r2SCAN meta-GGA gives a neutral vacancy on the Hf sublattice (VHf) in CeHf3O8 (P-1, No. 2) (under Hf-rich conditions, 2i site with fractional coordinates 0.22, 0.71, 0.48) a change in total magnetization of 0.0 μ_B.
r2SCAN meta-GGA gives the Fe_Ga–Ga_Fe double antisite in Heusler Co2FeGa (charge: 0) an energy cost of swapping two nearby atoms of 0.58 eV.